Simulation summary

Hf5BN4 in I4/m, (110) surface by r2SCAN → E_surf 2.1 J m⁻²
Y2Mo3Si4(30-2) in P21/c, No. 14 by r2SCAN → E_surf 2.0 J m⁻²
scheelite calcium tungstate(112) by r2SCAN → E_surf 0.7 J m⁻²
ZrCuGeAs(102) in P4/nmm, No. 129 by r2SCAN → E_surf 1.2 J m⁻²
Y4GaN3(21-30) in P63/mmc, No. 194 by r2SCAN → E_surf 1.5 J m⁻²
PrPd2As2 in I4/mmm, (104) surface by PBEsol → E_surf 0.9 J m⁻²
Lu4Mg3O9 in R32, (01-15) surface by r2SCAN → E_surf 1.2 J m⁻²
HfFe2Si2(110) in Pbcm, No. 57 by r2SCAN → E_surf 2.1 J m⁻²